DFT results

r2SCAN gives CuNb3Se6 (space group P63/mcm) a L* of 71, a CIELAB red-green coordinate a* of -6, a yellowness (b*) of 1 and a CIELAB chroma C* of 6.

r2SCAN gives orthorhombic intermetallic Ho3Pt2Ga9 (space group Immm, orthorhombic) a Ho 5d PDOS per atom integrated over occupied states of 2.2, a centroid of the occupied Ho 5d PDOS (EF = 0) of -2.74 eV, a Pt 5d PDOS per atom integrated over occupied states of 8.9, a centroid of the occupied Pt 5d PDOS (EF = 0) of -3.98 eV, a Ga 4s PDOS per atom integrated over occupied states of 1.0 and a centroid of the occupied Ga 4s PDOS (EF = 0) of -7.13 eV.

r2SCAN gives rhombohedral intermetallic Ca3MgAl8 (space group R3m, rhombohedral) an imaginary part of the interband dielectric function at 3 eV of 13 and an imaginary part of the interband dielectric function at 5 eV of 4.2.

HSE06 predicts that orthorhombic Ag3 Sb1 Se4 (space group Pmn2_1, orthorhombic) has a theoretical band gap of 0.88 eV.

r2SCAN gives monoclinic LaRh3As2 (lanthanum rhodium arsenide) (space group C2/m, monoclinic) a Rh–As nearest-neighbor distance of 2.37 Å and a La–As nearest-neighbor distance of 3.08 Å.

r2SCAN gives hexagonal Mn4 Sb3 Te1 (space group P-6m2, hexagonal) an average Bader volume per Mn atom of 13.8 Å3, an average Bader volume per Sb atom of 30.4 Å3 and an average Bader volume per Te atom of 34.1 Å3.

r2SCAN predicts that orthorhombic CsLu2F7 (cesium lutetium fluoride) (space group Cmmm, orthorhombic) has an E(VB) − E(VB−1) of 0.00 eV.

r2SCAN+rVV10 gives hexagonal RhIn6Sb2 (rhodium indium antimonide) (space group P-62m, hexagonal) a spectral position of the reflectivity minimum of 420 nm and a reflectivity at the dip wavelength of 63 %.

r2SCAN gives orthorhombic intermetallic AuZn2 (space group Pnma, orthorhombic) a R at λ = 450 nm of 62 %, a R at λ = 550 nm of 58 %, a R at λ = 633 nm of 72 % and a R at λ = 650 nm of 73 %.

r2SCAN predicts that orthorhombic intermetallic HfZr12Bi3 (space group Pmmm, orthorhombic) has an orbital-resolved DOS at EF for Hf 5d (eV⁻¹ per Hf atom) of 0.97, an orbital-resolved DOS at EF for Zr 4d (eV⁻¹ per Zr atom) of 1.30, an orbital-resolved DOS at EF for Bi 6s (eV⁻¹ per Bi atom) of 0.028 and an orbital-resolved DOS at EF for Bi 6p (eV⁻¹ per Bi atom) of 0.21.

r2SCAN gives monoclinic intermetallic Y3Cu4Al7 (space group C2/m, monoclinic) an E_form of -0.44 eV per atom.

r2SCAN gives tetragonal Fe6 Ge2 N1 (space group P4/mmm, tetragonal) an orbital-resolved DOS at EF for Fe 3d (eV⁻¹ per Fe atom) of 0.52, an orbital-resolved DOS at EF for Ge 4s (eV⁻¹ per Ge atom) of 0.052, an orbital-resolved DOS at EF for Ge 4p (eV⁻¹ per Ge atom) of 0.23 and an orbital-resolved DOS at EF for N 2p (eV⁻¹ per N atom) of 0.082.